{"formula": "Ag2CdO4", "sg": "I41/a", "case": "Ag vacancy", "xc": "r²SCAN with HSE06 band edges", "transition level above valence band (+3/+2) [eV]": 0.50, "transition level below conduction band (+3/+2) [eV]": 1.65, "transition level above valence band (+2/+1) [eV]": 1.39, "transition level below conduction band (+2/+1) [eV]": 0.76, "transition level above valence band (+1/0) [eV]": 1.51, "transition level below conduction band (+1/0) [eV]": 0.64}
{"formula": "(110) tetragonal As1 Cr2 surface", "sg": "P4/nmm", "case": "terminated by a half-occupied layer of Cr over CrAs", "xc": "DFT (r2SCAN)", "outer atoms move out from slab middle (Cr) [Å]": -0.25}
{"formula": "orthorhombic Mg1 Mo1 O6 Te1", "sg": "P2_12_12", "case": "Li_Mg, growth conditions giving the lowest defect formation energy", "xc": "r²SCAN+rVV10 with HSE06 band edges", "remark": "further charges may be stable", "formation energy with Fermi level at valence band top (charge -1) [eV]": 2.56}
{"formula": "Si2N2O", "sg": "Cmc21", "case": "F on O's site next to P on Si's site", "xc": "hybrid DFT (HSE06)", "remark": "some electrons of F_O–P_Si(-4) may be the host's own; F_O–P_Si(-4) may not be converged", "net spin moment (charge -4) [μB]": 0}